Computed values

| crystal | symmetry | method | remark | highest polar longitudinal frequency [cm-1] |
|---|---|---|---|---|
| Ba6Fe8S15 | I4/m | r²SCAN and PBEsol+U | - | 386 |
| Pm2O3 | P-3m1, #164 | r²SCAN | - | 599 |
| ScIn(BO3)2 | R-3, #148 | r²SCAN | - | 1386 |
| wittichenite (BiCu3S3) | - | r²SCAN | - | 346 |
| Sr5P3F | P63/mcm, #193 | r²SCAN and r²SCAN+rVV10 | has imaginary modes | 311 |
| La2YRhO6 | P21/c, #14 | r²SCAN | - | 635 |
| VMoO5 | Cm, #8 | r²SCAN+U+rVV10 and HSE06 | - | 1069 |
| Y2AlVO6 | P21/c, #14 | r²SCAN+U and HSE06 | - | 747 |
| CaPdF6 | R-3, #148 | r²SCAN | - | 662 |
| MnAlW2O8 | Pc, #7 | r²SCAN+U and HSE06 | - | 878 |
| SrSO3 | P21/m | r²SCAN | - | 1028 |
| Mn2(BO3)F | Pnma, #62 | r²SCAN+U and HSE06 | - | 1390 |